Computed values

At the PBEsol ΔSCF on r2SCAN+rVV10 geometries level, an N atom (in C2H8NOSi; bonded to 2 C and Si) of the adsorbed product of the step O-SiH(NMe2)2* + H2O → O-SiH(NMe2)(OH)* + HNMe2 (earlier: SiH(NMe2)3 binds at O-H and loses NMe2 as HNMe2) on (101) face of alpha-cristobalite SiO2 carrying 4.9 hydroxyls per square nanometre as single silanols (surface concentration Γ = 0.61 nm⁻²) (remark: its lab check passed, but had no case like this; the product may have lower forms) shows a N 1s core ionization energy (relative to the vacuum level of the surface with no adsorbate, calibrated using one experimental peak) of 404.35 eV.
According to r2SCAN+rVV10, Mn-doped tetragonal (P42/nmc) Hf0.5Zr0.5O2 with Mn on 6.25% of cation sites and compensating vacancies on 3.12% of O sites (zero pressure, one Hf15Zr15Mn2O62 SQS) (remark: not checked against measurements) has a calculated band gap Eg (counting any defect levels) of 2.46 eV.
According to DFT (r2SCAN), the recoil ejection of F from the surface of amorphous HfO2 with 6.7 OH per nm², then modified (OH replaced by F: 0.8 per nm²) (F recoil perpendicular to and away from the surface, outermost site, 1 F–Hf surface bond, cell area 1.19 nm², 0 K) (remark: a learned potential made the glass) has a pre-recoil F–Hf bond distance between the kicked species and the surface of 1.97 Å, a q_Bader of the kicked F (before the kick) of -0.74 e and a mean partial charge from Bader analysis on the hafnium attached to it before momentum transfer of 2.67 e.
According to r2SCAN-D4/SMD//B3LYP-D4, Si nitride Si-N scission by NH3 (Si(NHSiH3)2F-NHSiH3 cluster, aqueous phase) (plus 3 explicit H2O, etchant conc. 1 M, proceeding associatively) (remark: this method missed its lab check) has a free energy of the pre-reaction complex with respect to the isolated reactants at 25 °C of 25.4 kJ/mol, a free energy of TS1 (Si–O formation with H transfer) relative to the isolated reactants at 25 °C of 57.4 kJ/mol, a free energy of intermediate 1 (adduct) at 25 °C with respect to the separated reactants of 16.9 kJ/mol, a relative Gibbs energy of TS2 (hydrogen transfer, 25 °C, separated reactants as zero) of 27.8 kJ/mol, a relative Gibbs energy of the adduct INT2 (25 °C, separated reactants as zero) of 9.4 kJ/mol and a free energy of the Si–N bond-forming transition state TS3 relative to the isolated reactants at 25 °C of 76.2 kJ/mol.
According to RPBE, Cl substituting for Ni at the metastable form of the coincidence interface of NiAl(110) with N-terminated wurtzite AlN(000-1) (one solute atom per 0.93 nm², matched at 8:11 surface cells, rotated by 12.4°, AlN strained by 3.7% and -2.7%) (remark: not checked against measurements; an idealized interface, with no sites tried inside the AlN; the clean interface may be only metastable; the solute relaxes over 1 Å off that site) has a min E_seg vs. substitutional solute in bulk NiAl (E_seg < 0: segregation favored) of -2.97 eV.
At the r2SCAN on HSE06 geometries level, a nearest-neighbor Vac_{O}–C_{O} pair in corundum (aluminium oxide) (charge -1, spin 1/2, about C1 symmetry, nucleus: Al with 5 O at 1.89 to 2.08 Å and 1 C at 1.91 Å, 5.68 Å from the atom with the most spin) (remark: the isotropic part lacks core polarization) shows a ²⁷Al isotropic hyperfine coupling constant of 115 MHz and a b(²⁷Al) = (A∥ − A_iso)/2 of 6.09 MHz.
According to rev-vdW-DF2//r2SCAN+rVV10, the reaction MoOCl4 → MoOCl3* + Cl* at a full inhibitor layer of (dimethylamino)trimethylsilane (bound by SiMe3(NMe2) → SiC5H14N* + ½ H2; 2.0 per nm²) on clean molybdenum (110) surface (supercell area of 1.54 nm²) (remark: not checked against measurements; the inhibitors move aside, over an unknown barrier) has a final-state energy with products adsorbed, relative to reactants at infinite separation of -5.39 eV.
At the r2SCAN+rVV10 level, SiH3(NMe2) adsorbed on bare Ge(100), with buckled dimers (p(2×2)) (molecular adsorption, coverage 0.78 nm⁻²) shows a shortest N(adsorbate)-Ge(surface) bond length of 2.13 Å, a largest Si-N bond length change upon adsorption of 0.104 Å, a largest C-N bond length change upon adsorption of 0.032 Å and a largest Si-H bond length change upon adsorption of -0.014 Å.